First-principles data

DFT-LDA predicts that the (100) surface of MgCd2S2Se [Imm2] (8.3 Å film) (remark: doubtful: it includes the strain energy of another functional's geometry) has a surface energy of 0.53 J/m2.

r2SCAN meta-GGA predicts that a (11-20) slab of In3Te2 [R-3m] (6.5-Å-thick slab) (remark: doubtful: it includes the strain energy of another functional's geometry) has a surface energy of 0.29 J/m2.

vdW-DF-cx gives a (100) slab of CdTe [P42/mnm] (11.9-Å-thick slab) (remark: doubtful: it includes the strain energy of another functional's geometry) a surface energy of 0.25 J/m2.

GGA-PBEsol predicts that a (110) slab of GaLaSe2 [Cmcm] (8.2-Å-thick slab) has a surface energy of 0.58 J/m2.

WC gives a (10-10) slab of TaTi2C2N [P-3m1] (10.6-Å-thick slab) (remark: doubtful: it includes the strain energy of another functional's geometry) a surface energy of 3.84 J/m2.

GGA-PBEsol gives a (10-10) slab of AuRb2Cl [R-3m] (8.1-Å-thick slab) a surface energy of 0.24 J/m2.

HSE06 hybrid DFT predicts that the (100) surface of Ca2Rh2Sb [C2/c] (14.4 Å film) (remark: doubtful: it includes the strain energy of another functional's geometry) has a surface energy of 1.11 J/m2.

r²SCAN+D3(BJ)-ATM gives a (100) slab of Al2Ga4AsSb5 [C2] (19.2-Å-thick slab) (remark: doubtful: it includes the strain energy of another functional's geometry) a surface energy of 0.72 J/m2.